According to Eliashberg theory (on r²SCAN's linear response, with PBEsol's spin-orbit correction), 1T-SiTe<sub>2</sub> has a superconducting gap variation across the Fermi surface (r2SCAN, SOC-corrected where applicable) of 26 %, a r2SCAN London penetration depth λ<sub>L</sub> in the clean limit, including any SOC correction of 84 nm, a clean-limit coherence length (r2SCAN, with any SOC correction) of 92 nm, a λ<sub>ep</sub>⟨(ħω)²⟩ in r²SCAN, including any correction for spin–orbit coupling of 220 meV² and an ω<sub>log</sub> (r2SCAN, with any SOC correction) of 10.3 meV.
At the r2SCAN meta-GGA level, Zr<sub>3</sub>ON (R-3) shows a superconducting gap variation across the Fermi surface (r2SCAN, SOC-corrected where applicable) of 28 %, a r2SCAN London penetration depth λ<sub>L</sub> in the clean limit, including any SOC correction of 85 nm, a clean-limit coherence length (r2SCAN, with any SOC correction) of 46 nm, a λ<sub>ep</sub>⟨(ħω)²⟩ in r²SCAN, including any correction for spin–orbit coupling of 680 meV², an ω<sub>log</sub> (r2SCAN, with any SOC correction) of 25.7 meV and a J<sub>d</sub> (clean limit) of 30 MA/cm².
At the r2SCAN meta-GGA level, RbMnN2 (Fd-3m) shows a superconducting gap variation across the Fermi surface (r2SCAN, SOC-corrected where applicable) of 20 %, a r2SCAN London penetration depth λ<sub>L</sub> in the clean limit, including any SOC correction of 58 nm, a clean-limit coherence length (r2SCAN, with any SOC correction) of 29 nm, a λ<sub>ep</sub>⟨(ħω)²⟩ in r²SCAN, including any correction for spin–orbit coupling of 1975 meV² and an electron-phonon-coupling-weighted log-average phonon energy of 36.6 meV.
According to r2SCAN meta-GGA, ScTi<sub>4</sub>N<sub>5</sub> (R-3m) has a superconducting gap variation across the Fermi surface (r2SCAN, SOC-corrected where applicable) of 36 %, a r2SCAN London penetration depth λ<sub>L</sub> in the clean limit, including any SOC correction of 46 nm, a clean-limit coherence length (r2SCAN, with any SOC correction) of 53 nm, a λ<sub>ep</sub>⟨(ħω)²⟩ in r²SCAN, including any correction for spin–orbit coupling of 1196 meV² and an ω<sub>log</sub> (r2SCAN, with any SOC correction) of 34.2 meV.
At the r2SCAN meta-GGA level, In<sub>3</sub>S<sub>4</sub> (Fd-3m) shows a superconducting gap variation across the Fermi surface (r2SCAN, SOC-corrected where applicable) of 40 %, a r2SCAN London penetration depth λ<sub>L</sub> in the clean limit, including any SOC correction of 87 nm, a clean-limit coherence length (r2SCAN, with any SOC correction) of 22 nm, a λ<sub>ep</sub>⟨(ħω)²⟩ in r²SCAN, including any correction for spin–orbit coupling of 367 meV² and an ω<sub>log</sub> (r2SCAN, with any SOC correction) of 9.9 meV.
According to r2SCAN meta-GGA, MoTc<sub>6</sub>C (P3m1) has a superconducting gap variation across the Fermi surface (r2SCAN, SOC-corrected where applicable) of 32 %, a r2SCAN London penetration depth λ<sub>L</sub> in the clean limit, including any SOC correction of 52 nm, a clean-limit coherence length (r2SCAN, with any SOC correction) of 22 nm, a λ<sub>ep</sub>⟨(ħω)²⟩ in r²SCAN, including any correction for spin–orbit coupling of 446 meV² and an ω<sub>log</sub> (r2SCAN, with any SOC correction) of 17.6 meV.